Calculated properties

1. YAl2 [Fd-3m]: r2SCAN net spin moment 0.00 μ_B/atom
2. B9C3N8 [No. 166]: r2SCAN net spin moment 0.00 μ_B/atom
3. La2NiAg2 [I4/mmm]: r2SCAN net spin moment 0.00 μ_B/atom
4. spinel cadmium aluminum oxide: r2SCAN net spin moment 0.00 μ_B/atom
5. Ge7Hf6Pt7Y [No. 146]: r2SCAN net spin moment 0.00 μ_B/atom
6. AlSc [No. 75]: r2SCAN (remark: the magnetic order is undecided) net spin moment 0.04 μ_B/atom
7. TaW8Re4Si26 [I4/m]: r2SCAN net spin moment 0.00 μ_B/atom
8. AlBi2O12Sr4Y [No. 148]: r2SCAN+rVV10 net spin moment 0.00 μ_B/atom
9. zirconium(IV) telluride [No. 186]: r2SCAN+rVV10 net spin moment 0.00 μ_B/atom
10. aluminium molybdate [No. 230]: r2SCAN+U+rVV10 net spin moment 0.00 μ_B/atom
11. LaOSe [No. 64]: HSE06 net spin moment 0.00 μ_B/atom
12. Ac2HfSe5 [Pnma]: r2SCAN net spin moment 0.00 μ_B/atom